Calculated properties

| crystal | space group | theory | ⟨d⟩ from the Rb site to its 6 NNs [Å] |
|---|---|---|---|
| GaIn$_2$RbI$_4$ | P2/m, #10 | GGA-PBEsol | 3.497 |